LAK run on rhombohedral SnSi4CGe4 (space group #160), at 6 GPa (remark: doubtful) finished: density of states within about 0.2 eV of the Fermi energy = 0.053 states/eV per atom